Tl2Cd3PoTe3 (space group P-3m1)
functional: r²SCAN+rVV10
density: 7.13 g cm⁻³
decomposition energy (negative if stable): 53 meV atom⁻¹
cohesion energy: 2.44 eV atom⁻¹

Ba2SbBSe5 (space group Cm)
functional: r²SCAN+rVV10
density: 4.79 g cm⁻³
decomposition energy (negative if stable): 59 meV atom⁻¹
cohesion energy: 4.20 eV atom⁻¹

Sr3La2I12 (space group P6/m)
functional: r²SCAN+rVV10
density: 3.04 g cm⁻³
decomposition energy (negative if stable): 109 meV atom⁻¹
cohesion energy: 3.62 eV atom⁻¹

Rb3GdF6 (space group I4/m)
functional: r2SCAN
density: 4.12 g cm⁻³
cohesion energy: 4.65 eV atom⁻¹

NaBaVS4 (space group I-4)
functional: PBE
density: 2.93 g cm⁻³
decomposition energy (negative if stable): 61 meV atom⁻¹
cohesion energy: 4.22 eV atom⁻¹

Ru3O5F (space group Pmn2_1)
functional: PBE
density: 6.79 g cm⁻³
decomposition energy (negative if stable): 7 meV atom⁻¹
cohesion energy: 5.19 eV atom⁻¹
total DOS at the Fermi energy: 0.52 per eV per atom

PbCl4 (space group R-3m)
functional: PBE
density: 2.96 g cm⁻³
decomposition energy (negative if stable): -5 meV atom⁻¹
cohesion energy: 2.46 eV atom⁻¹

Rb2MgCdF6 (space group P4/mmm)
functional: r2SCAN
density: 4.55 g cm⁻³
cohesion energy: 4.06 eV atom⁻¹

BaTe2O6 (space group Cmcm)
functional: r2SCAN
density: 6.12 g cm⁻³
decomposition energy (negative if stable): -21 meV atom⁻¹
cohesion energy: 4.30 eV atom⁻¹

LiZnAs (space group P6_3mc)
functional: r2SCAN
density: 4.79 g cm⁻³
decomposition energy (negative if stable): 14 meV atom⁻¹
cohesion energy: 2.59 eV atom⁻¹
experimental value: LiZnAs (zincblende, F-43m): density = 4.58 g/cm³

Li3Co2Fe2O8 (space group C2/m)
functional: r²SCAN+U
density: 4.74 g cm⁻³

CuSbF7 (space group Imma)
functional: r2SCAN
density: 3.74 g cm⁻³
decomposition energy (negative if stable): -13 meV atom⁻¹
cohesion energy: 3.66 eV atom⁻¹